| Formula | System | Functional | Remark | Harmonic frequency [cm⁻¹] |
|---|---|---|---|---|
| alpha-quartz SiO2(0001) carrying 9.7 geminal silanols per square nanometre | band of the torsion of OH bonded to Si (one mode per cell) at the reacting site after the step O-H* + SiMe3(NMe2) → O-SiMe3* + HNMe2, 1.4 nm² surface cell | rev-vdW-DF2 | such values missed their lab check in r2SCAN+rVV10; the product may have lower forms; less sure, as it couples to atoms that were held | 739 |